DFT results

Al₃P₂As [P3m1, No. 156] by r2SCAN+rVV10 -> elastic constant C33 173.2 GPa, elastic constant C44 43.43 GPa, Poisson's ratio (Hill average) 0.262, Vickers hardness (empirical estimate) 7.450 GPa, longitudinal speed of sound in a polycrystal 7.328 km/s, transverse speed of sound in a polycrystal 4.160 km/s
gallium(II) sulfide [P6₃mc, No. 186] by PBE+D3(BJ) -> elastic constant C33 37.67 GPa, elastic constant C44 10.15 GPa
SnSSe [P-3m1], on the lattice of ZrSSe by PBE+D3(BJ) -> elastic constant C33 42.45 GPa, elastic constant C44 12.55 GPa, Poisson's ratio (Hill average) 0.267
boron arsenide [P6₃mc, No. 186], lattice fixed to that of BP by DFT-LDA -> elastic constant C33 603.7 GPa, elastic constant C44 125.3 GPa